When the neutral point defect V_Ge (site 2 of 2) in Mg2Ge (P31m) (27-atom supercell) is calculated with HSE06 hybrid DFT, the mean density of states in a window of roughly ±0.4 eV centred on EF is 0.224 states/eV per atom.